Computed values

According to r2SCAN+D4, TaMoSe3Br [No. 156] has a formation energy from the elements of -0.8 eV per atom.

At the r2SCAN+rVV10 level, BiTeI [No. 156] shows a D_calc of 6.67 g/cc, an energy relative to competing phases of -31 meV per atom and a cohesive energy E_c of 2.58 eV per atom. Experiment gives it a density of 6.91 g/cm³ (experimental density).

At the DFT-HSE06 level, K2Se3 [No. 36] shows a theoretical energy gap of 1.5 eV.

At the DFT-r2SCAN level, ScAl2O3N [No. 160] shows a static relative permittivity of 14.